Simulation summary

The (11-20) surface of MgCd3STe3 (R3m) (8.9 Å film) was studied in HISS, where its IP equals 6.4 eV.
Within r2SCAN+SOC, the Pd5Al2 (001) surface (C2/c, monoclinic) (10.7 Å film) is found to have an E_vac − E_F of 4.6 eV.
A neutral Al vacancy (site 2 of 3) in GaAl5P6 (R3, rhombohedral) (48-atom cell) was studied in r²SCAN, where its total spin magnetic moment of the cell equals 3 Bohr magnetons and its largest local magnetic moment (spin contribution) equals 0.359 Bohr magnetons.
Within PET-OMAD-S (machine-learned potential), Hf incorporated on the Y sublattice (8-fold site) in Y5Ge3 (P63/mcm, hexagonal) (1 in 20) is found to have a ΔE_sub of 0.6 eV.
The (10-10) surface of La3AgAl3Ge2 (P-62m) (18.9 Å film) was studied in GGA-PBEsol, where its density of states N(E) averaged over approximately E_F ± 0.2 eV equals 0.484 states/eV per atom.
A slab cut parallel to the (001) plane of Sr5Sn2 (about 8 Å thick, with In for the outermost Sn) was studied in HSE (remark: doubtful: this k-mesh is coarse for a metal), where its E_vac − E_F equals 2.9 eV.
the Nb8W2Mo (001) surface (C2/m, monoclinic) (12.2 Å film) was studied in MACE-MPA-0 (machine-learned potential), where its surface energy σ equals 2.8 J/m².
Sn incorporated on the Al sublattice in Ga2AlSb3 (P31m, trigonal) (1 in 6) was studied in r2SCAN+rVV10 (remark: doubtful), where its ΔE_sub equals 1.1 eV.
Mn incorporated on the Mg sublattice (next to 12 Mg) in Mg14CuBi (P-6m2, hexagonal) (1 in 28) was studied in AM05 (remark: doubtful: it includes the strain energy of another functional's geometry), where its ΔE_sub equals 0.9 eV.
Sb substituting for S in KHS (Cmcm) (1 in 8) was studied in LDA, where its calculated maximum bandgap in the neighbourhood of the Fermi energy equals 1.759 eV and its calculated E_gap (HOMO-LUMO) equals 0.000 eV.
The (001) surface of RhPt8Al2 (C2/m) (5.9 Å film) was studied in r2SCAN+SOC, where its E_vac − E_F equals 4.8 eV.
K2NbCl2Br4 (C2/m) was studied in LDA (remark: doubtful: it includes the strain energy of another functional's geometry), where its E_f equals -1.6 eV per atom.
Within HSE, a neutral Ga vacancy (site 3 of 3) in GaAlAs2 (Pm) (48-atom cell, from the pure elements) (remark: doubtful: it includes the strain energy of another functional's geometry) is found to have a defect formation energy of 4.7 eV.
Within HSE, a neutral Ti-on-Zr antisite (site 1 of 2) in ordered Zr1.5Ti1.5Au (Pmm2, orthorhombic) (32-atom cell) is found to have a density of states N(E) averaged over approximately E_F ± 0.4 eV of 0.670 states/eV per atom.
Pb substituting for Fe in KFeO2 (I-42d) (1 in 8) was studied in GW (G0W0@HSE06), where its calculated maximum bandgap in the neighbourhood of the Fermi energy equals 2.469 eV and its calculated E_gap (HOMO-LUMO) equals 2.469 eV.
A 2D sheet of ZrSnS4 (C2/c, monoclinic) (1 layer) was studied in GLLB-SC, where its hole effective mass (harmonic mean over directions) equals 0.556 m₀.
Within LDA, a neutral Al-on-Ti antisite in Hf4Ti2Al3C3 (C2/c, monoclinic) (24-atom cell, from the pure elements) (remark: doubtful: it includes the strain energy of another functional's geometry) is found to have a defect formation energy of 2.1 eV.
Within r²SCAN, Sc incorporated on the Pt sublattice (next to 3 Pt and 3 Te) in mitrofanovite Pt3Te4 (1 in 12) is found to have a lattice constant a of 4.032 Å, a length of lattice vector c of 37.02 Å, a doped-site bond distance d_avg, averaged over the 6 nearest neighbours of 2.805 Å and a volume change per atom of 1.321 %.
Within optB88-vdW, the Sc5Ru4Rh (110) surface (P4/mmm, tetragonal) (9.0 Å film) is found to have a density of states N(E) averaged over approximately E_F ± 0.2 eV of 0.873 states/eV per atom.
Within LDA, a neutral Al-on-Sb antisite (next to 4 Ga) in ordered Ga0.8Al0.2Sb (I-4, tetragonal) (30-atom cell, from the pure elements) (remark: doubtful) is found to have a defect formation energy of 1.5 eV.
Br substituting for Si in diamond cubic Si (Fd-3m) (1 in 54) was studied in LDA, where its calculated E_gap (HOMO-LUMO) equals 0.000 eV.
F incorporated on the O sublattice in SrHOBr (P63mc, hexagonal) (1 in 8) was studied in r²SCAN, where its calculated maximum bandgap in the neighbourhood of the Fermi energy equals 4.727 eV and its calculated E_gap (HOMO-LUMO) equals 0.000 eV.
Within r²SCAN, BaMg5Al2 (Immm, orthorhombic) is found to have a density of states N(E) averaged over approximately E_F ± 0.4 eV of 0.396 states/eV per atom.
ScRhCu4 (F-43m, cubic) was studied in MS-B86bl, where its density of states N(E) averaged over approximately E_F ± 0.4 eV equals 0.612 states/eV per atom.